CeSc2S4 in Cmcm
functional: DFT-r2SCAN
formation energy: -2.30 eV/atom